When NiLaSiN(100) (space group P4/nmm, no. 129) (9.5 Å film) is calculated with optB86b-vdW (remark: doubtful: it includes the strain energy of another functional's geometry), the surface energy γ is 1.76 J m-2.

We ran DFT (LDA) on V5Se2S2(001) (space group C2/m, no. 12) (12.9 Å film) (remark: doubtful: it includes the strain energy of another functional's geometry) and found that its surface energy γ is 0.94 J m-2.